Simulation summary

tetragonal LiGeBO4 in I-4 was studied in r2SCAN shifted to the HSE06 gap, where its ordinary refractive index at 589 nm equals 1.69 and its refractive index along the c axis at 589 nm equals 1.67. When LiGeBO4 (I-4) is measured, the refractive index is 1.6914 (at 589 nm, greatest principal value).
AgMoO3F in P21/m was studied in r2SCAN shifted to the HSE06 gap, where its refractive index (589 nm, 12° from c) equals 2.18, its b-axis refractive index at 589 nm equals 2.37 and its n(589 nm) at 16° from the a axis equals 2.61.
Within r2SCAN shifted to the HSE06 gap, KAgSeF6 in P312 is found to have an ordinary refractive index at 589 nm of 1.63 and a refractive index along the c axis at 589 nm of 1.58.
triclinic Pr2RhNpO8 in P-1 was studied in r2SCAN shifted to the HSE06 gap, where its n(589 nm) at 32° from the a axis equals 1.93, its principal refractive index at 589 nm (48° from b) equals 2.21 and its refractive index (589 nm, 8° from c) equals 2.55.
Rb2KMg3H9 in R-3m was studied in r2SCAN shifted to the HSE06 gap, where its ordinary refractive index at 589 nm equals 1.76 and its refractive index along the c axis at 589 nm equals 1.79.
monoclinic ZnFe3O(PO4)3 in P21/m was studied in r2SCAN+U shifted to the HSE06 gap, where its refractive index (589 nm, 29° from c) equals 1.86, its b-axis refractive index at 589 nm equals 1.90 and its n(589 nm) at 41° from the a axis equals 1.94.
monoclinic LiMnF4 in P21/c was studied in r2SCAN+U shifted to the HSE06 gap, where its refractive index n for 589 nm light polarised almost normal to the a–b plane equals 1.56, its b-axis refractive index at 589 nm equals 1.59 and its n(589 nm) at 8° from the a axis equals 1.62.
meridianiite-type MgCrO4·11H2O was studied in r2SCAN+rVV10 shifted to the HSE06 gap, where its principal refractive index at 589 nm (36° from b) equals 1.57, its n(589 nm) at 38° from the a axis equals 1.59 and its refractive index (589 nm, 39° from c) equals 1.60.